Simulation summary

Formula & Space group & System & Theory & WF [eV] \\
\hline
alpha-MgPd$_3$ & I4/mmm & (114) slab & r2SCAN & 4.59 \\
LaFeAl$_4$ & Pmma & (001) slab & r2SCAN & 3.11 \\
Dy$_2$Rh$_3$Si & R$\bar{3}$m & (20$\bar{2}$5) slab & r2SCAN & 3.58 \\
ZrRh$_3$Ge$_2$ & P6$_3$/mmc & (0001) slab & r2SCAN & 4.75 \\